Computed values

HSE06+D3(BJ) run on skippenite (Bi2Se2Te) in R-3m, Cl substituting for Te, 1 in 7 (remark: doubtful: it includes the strain energy of another functional's geometry) finished: ΔE_sub = -0.45 eV
r2SCAN+D3(BJ) run on VCdI4 in C2/m, sheet, 1 layer finished: ionization energy = 5.43 eV
r2SCAN+rVV10 run on A15 V3Pd in Pm-3n finished: density of states within about 0.4 eV of the Fermi energy = 1.262 states/eV per atom
DFT-PBEsol run on CaFeSn3 in I4mm, (100) face, film thickness 7.1 Å (remark: doubtful: the cells may differ in a second way, such as a distortion that only some of them made, so their differences needn't come from the stated change) finished: magnetization M = 0.40 Bohr magnetons per atom
PET-OMat-S (machine-learned potential) run on In3B2PAs4 in Imm2, (100) face, film thickness 7.6 Å finished: E_surf = 0.30 J m⁻²
DFT (r2SCAN) run on NiAl2O4 in I41/amd, Rh substitutional on Al (Rh_Al), 1/8 substitution (remark: doubtful: the cells may be in different spin or electronic states, so their differences needn't come from the stated change) finished: ΔE_sub = 3.75 eV
PET-OMat-S (machine-learned potential) run on TaWMo3N5 in P3m1, Hf substitutional on W (Hf_W), 1/4 substitution finished: ΔE_sub = -3.16 eV
HSE06+D3(BJ) run on KOsOCl4 in C2/m, sheet, 2 layers finished: density of states within about 0.2 eV of the Fermi energy = 0.429 states/eV per atom
rev-vdW-DF2 run on Pt5Zn2Al in Pbam finished: density of states within about 0.4 eV of the Fermi energy = 0.389 states/eV per atom
r2SCAN+SOC run on La2PdCu3 in Fmmm, neutral Pd-on-La antisite defect (Pd_La) (next to 8 Cu and 4 Pd), supercell of 36 atoms finished: density of states within about 0.4 eV of the Fermi energy = 0.557 states/eV per atom
r2SCAN+rVV10 run on Pb3O4 in Pbam, P substitutional on O (P_O) (3-fold site), 1/16 substitution (remark: doubtful: it includes the strain energy of another functional's geometry) finished: ΔE_sub = 4.39 eV
DFT (r2SCAN) run on NiAu2Sn4 in C2/m finished: volume per atom = 22.0 Å3/atom
DFT-PBEsol run on CoPt2Cu2 in R3m finished: volume per atom = 12.9 Å3/atom
hybrid DFT (HSE06) run on 2H-WTe2 in P63/mmc, As substitutional on W (As_W), 1/8 substitution (remark: doubtful) finished: total magnetic moment per cell = 0.000 Bohr magnetons, maximum site-projected spin moment = 0.351 Bohr magnetons
DFT-PBEsol run on Li2SrAg2P2 in R-3m, (10-11) surface, 11.0 Å film finished: electron affinity (EA) = 3.15 eV
rVV10 run on epsilon-GaSe, Sn substitutional on Se (Sn_Se) (site 1 of 2), 1/16 substitution (remark: doubtful) finished: ΔE_sub = 2.46 eV
HSE03 run on α-Na2UO4, N substitutional on O (N_O) (5-fold site), with 6.25% nitrogen finished: calculated maximum gap around the Fermi energy = 1.807 eV, calculated occupied-unoccupied gap = 1.620 eV, total magnetic moment per cell = 1 Bohr magnetons, maximum site-projected spin moment = 0.387 Bohr magnetons
optB86b-vdW run on Pb7GaSn in P312 (remark: doubtful) finished: mixing energy relative to Pb7Sn2 and Pb7Ga2 in the P-31m structure = -9.002 meV atom⁻¹
SevenNet-0 (machine-learned potential) run on Hf5Si4 in P63/mcm finished: K_0 = 134 GPa
DFT (r2SCAN) run on Pd7SiAl8 in I4/mmm, closely spaced impurity pair finished: density of states within about 0.4 eV of the Fermi energy = 0.256 states/eV per atom
DFT (r2SCAN) run on Ru2Ni3CuAl6 in P4mm, neutral Ru vacancy (V_Ru) (site 2 of 2), supercell of 48 atoms finished: average displacement of first-nearest-neighbor atoms away from the defect site = -0.011 Å, maximum host-atom displacement = 0.043 Å
DFT-PBEsol run on Pt6NiZn2 in Fmmm, neutral Pt vacancy (V_Pt) (next to 1 Ni, 8 Pt and 3 Zn), supercell of 27 atoms finished: density of states within about 0.4 eV of the Fermi energy = 0.938 states/eV per atom
DFT (r2SCAN) run on Fe3Co2Ga3 in R3m, neutral Co-on-Fe antisite defect (Co_Fe) (next to 6 Co, 1 Fe and 7 Ga), 48-atom supercell, referenced to the pure elements (remark: doubtful) finished: formation energy = -0.55 eV
hybrid DFT (HSE06) run on Zn3Tl2Se6 in R3 finished: calculated E_g = 0.78 eV
DFT-PBEsol run on TaNb4Si3 in I4/mcm finished: calculated E_g = 0.00 eV
hybrid DFT (HSE06) run on Sr2Ga3 in Cmcm, neutral Ga vacancy (V_Ga) (site 2 of 3), supercell of 50 atoms finished: density of states within about 0.4 eV of the Fermi energy = 0.431 states/eV per atom
DFT (r2SCAN) run on Ag7In2Sn in Cm finished: ρ = 9.680 g/cc, nearest-neighbor distance averaged over all atoms = 2.919 Å, a-axis lattice constant = 15.27 Å, b-axis lattice constant = 4.237 Å, c-axis lattice parameter = 5.979 Å, lattice angle β of the conventional cell = 101.9 °
DFT-PBEsol run on CoNiB in Fdd2, (010) face, film thickness 6.9 Å finished: density of states within about 0.2 eV of the Fermi energy = 1.028 states/eV per atom
PBEsol+SOC run on U2Ir2Sn in P4/mbm, (100) surface, 7.6 Å film (remark: doubtful) finished: workfunction = 3.36 eV
SG4 run on CaMg5As4 in P-3m1, (11-20) face, film thickness 8.6 Å (remark: doubtful: it includes the strain energy of another functional's geometry) finished: E_surf = 0.86 J m⁻²
HSE12s run on SrIrCoB2 in I-4m2, (100) surface, 5.6 Å film finished: calculated E_g = 0.00 eV
DFT (r2SCAN) run on La2ScTe2S2 in I4/mmm, (100) face, film thickness 4.8 Å finished: nearest-neighbor distance averaged over all atoms = 2.766 Å, height difference between the highest and lowest nuclei in the film = 3.496 Å, minimum nearest-neighbour distance = 2.433 Å